First-principles data

r²SCAN predicts that YSc2AlN (space group P4/mmm) has a reflectance (450 nm) of 52 %, a reflectance (550 nm) of 53 %, a reflectance (633 nm) of 53 % and a reflectance (650 nm) of 52 %.

r²SCAN gives BaCrS2 (space group P4/nmm, No. 129) a reflectance (450 nm) of 20 %, a reflectance (550 nm) of 18 %, a reflectance (633 nm) of 16 % and a reflectance (650 nm) of 15 %.

r²SCAN predicts that ErCd2 (space group P6/mmm, No. 191) has a reflectance (450 nm) of 43 %, a reflectance (550 nm) of 48 %, a reflectance (633 nm) of 59 % and a reflectance (650 nm) of 60 %.

r²SCAN predicts that TiMn2Ga4 (space group I4/mmm) has a reflectance (450 nm) of 48 %, a reflectance (550 nm) of 50 %, a reflectance (633 nm) of 48 % and a reflectance (650 nm) of 48 %.

r²SCAN gives TiNi6Ge (space group P4/mmm, No. 123) a reflectance (450 nm) of 63 %, a reflectance (550 nm) of 64 %, a reflectance (633 nm) of 69 % and a reflectance (650 nm) of 69 %.

r²SCAN gives ordered TiTa0.5Nb0.5 (space group Cmcm, No. 63) a reflectance (450 nm) of 47 %, a reflectance (550 nm) of 48 %, a reflectance (633 nm) of 55 % and a reflectance (650 nm) of 57 %.

r²SCAN predicts that ordered ScMg0.5Hg0.5 (space group Fm-3m, No. 225) has a reflectance (450 nm) of 46 %, a reflectance (550 nm) of 45 %, a reflectance (633 nm) of 46 % and a reflectance (650 nm) of 47 %.

r²SCAN gives Zr2AuZn6 (space group P-3m1) a reflectance (450 nm) of 50 %, a reflectance (550 nm) of 52 %, a reflectance (633 nm) of 56 % and a reflectance (650 nm) of 56 %.

r²SCAN predicts that PdSbAs (space group P2_13, No. 198) has a reflectance (450 nm) of 59 %, a reflectance (550 nm) of 61 %, a reflectance (633 nm) of 59 % and a reflectance (650 nm) of 59 %.

r²SCAN gives BaRh2 (space group Fd-3m) a reflectance (450 nm) of 40 %, a reflectance (550 nm) of 56 %, a reflectance (633 nm) of 59 % and a reflectance (650 nm) of 57 %.

r²SCAN predicts that Y5IrCu4 (space group P4/mmm, No. 123) has a reflectance (450 nm) of 36 %, a reflectance (550 nm) of 38 %, a reflectance (633 nm) of 48 % and a reflectance (650 nm) of 51 %.

r²SCAN gives Ta4NiP (space group P4/mcc) a reflectance (450 nm) of 56 %, a reflectance (550 nm) of 55 %, a reflectance (633 nm) of 57 % and a reflectance (650 nm) of 57 %.